Calculated properties

trigonal Cd$_3$Zn$_3$TeS$_2$Se$_3$ (P31m) by Stillinger-Weber (force field) => volume 25 Å³ per atom